First-principles data

[HSE] AgCrTe2 (space group R-3m), (10-10) surface, 4.5 Å film (remark: doubtful: it includes the strain energy of another functional's geometry): surface energy σ = 0.47 J m⁻²
[HSE03] R-Nb2O5 (space group C2/m), (010) surface, 3.8 Å film (remark: doubtful: it includes the strain energy of another functional's geometry): surface energy σ = 0.60 J m⁻²
[HSE] monoclinic Na₂Cu₂ZrS₄ (space group C2/m), (010) surface plane, 7.4 Å film: surface energy σ = 0.61 J m⁻²
[r²SCAN] monoclinic TaMo (space group C2/m), (010) surface plane, 9.0 Å film: surface energy σ = 2.89 J m⁻²
[HSE] MgGeO₃ ilmenite, (101̄1) surface plane, 12.3 Å film: surface energy σ = 1.69 J m⁻²
[GGA-PBEsol] hexagonal Mn₂Co₂SiGe (space group P6̄m2), (112̄0) surface plane, 4.0 Å film: surface energy σ = 2.10 J m⁻²
[r²SCAN] tetragonal Mg₄Sc₃Ag (space group P4/mmm), (110) surface plane, 7.4 Å film: surface energy σ = 1.10 J m⁻²
[MACE-MPA-0 (machine-learned potential)] hexagonal VFeSb (space group P6₃/mmc), (112̄0) surface plane, 8.7 Å film: surface energy σ = 0.60 J m⁻²
[HSE] rhombohedral La₂RuSi (space group R3m), (112̄0) surface plane, 10.4 Å film (remark: doubtful: it includes the strain energy of another functional's geometry): surface energy σ = 0.91 J m⁻²
[r2SCAN+rVV10] tetragonal Sr₂AlBiO₆ (space group I4/m), (100) surface plane, 5.6 Å film: surface energy σ = 1.26 J m⁻²
[GGA-PBEsol] monoclinic Ga₆P₂As₃Sb (space group Cm), (010) surface plane, 12.0 Å film: surface energy σ = 0.63 J m⁻²
[r2SCAN+SOC] ScPd6Ga2 (space group C2/m), (010) surface, 6.7 Å film (remark: doubtful: it includes the strain energy of another functional's geometry): surface energy σ = 1.26 J m⁻²
[HISS] tetragonal CaNiSb₂ (space group P4/nmm), (100) surface plane, 4.3 Å film (remark: doubtful: it includes the strain energy of another functional's geometry): surface energy σ = 0.55 J m⁻²
[vdW-DF-C09] monoclinic MnCO₃ (space group P2/c), (001) surface plane, 11.6 Å film (remark: not the ground state; doubtful: it includes the strain energy of another functional's geometry): surface energy σ = 0.76 J m⁻²
[MACE-MPA-0 (machine-learned potential)] IrCo4Ni3 (space group P3m1), (11-20) surface, 3.8 Å film: surface energy σ = 2.41 J m⁻²
[PET-OMat-S (machine-learned potential)] Ni8Cu (space group I4/mmm), (110) surface, 20.8 Å film: surface energy σ = 2.47 J m⁻²
[MACE-MPA-0 (machine-learned potential)] RbCuCl3 (space group I4/mmm), (100) surface, 6.8 Å film: surface energy σ = 0.08 J m⁻²
[r2SCAN+SOC] Ba3Ca (space group P4/mmm), (110) surface, 6.8 Å film: surface energy σ = 0.34 J m⁻²
[GAM] orthorhombic Al₃B₂As₅ (space group Imm2), (100) surface plane, 5.6 Å film: surface energy σ = 0.62 J m⁻²
[r²SCAN] orthorhombic SrSn₄ (space group Cmcm), (110) surface plane, 18.3 Å film: surface energy σ = 0.47 J m⁻²
[HSE03] Hf2Zr2NbN5 (space group I4mm), (110) surface, 9.0 Å film (remark: doubtful: it includes the strain energy of another functional's geometry): surface energy σ = 1.46 J m⁻²
[GGA-PBEsol] monoclinic Rh₇Al₃ (space group C2/m), (110) surface plane, 7.8 Å film: surface energy σ = 2.38 J m⁻²
[r²SCAN] tetragonal PbO₂ (space group I4/m), (100) surface plane, 11.2 Å film: surface energy σ = 0.60 J m⁻²
[DFT-LDA] tetragonal W₄Pt₅Cu (space group P4/mmm), (110) surface plane, 7.7 Å film (remark: doubtful: it includes the strain energy of another functional's geometry): surface energy σ = 3.25 J m⁻²